Simulation summary

Crystal; Case; Method; Remark; Net Al growth per cycle (300 °C) [atoms/nm²]; Net Ru growth per cycle (300 °C) [atoms/nm²]
thermal ALD of RuAl on Al-terminated RuAl(100) from [RuCl2(CO)3]2, then Al(CH3)2Cl, then H2; doses: 10 Pa for 2 s then 100 Pa for 10 s then 100 Pa for 10 s, with 5 s purges; a mean-field microkinetic model on RPBE//rev-vdW-DF2 (worse than guessing on published processes); "this model missed its lab check; growth from the precursor alone may be false; the model has no sink for the precursor's carbon, so any that stays limits growth; saturation is unsure, as dense layers rebuild the surface; no growth of RuAl, with solid C favoured; that may be false, as this functional puts deposition too far uphill; the co-reactant alone keeps depositing its own metal"; 0.00; 0.00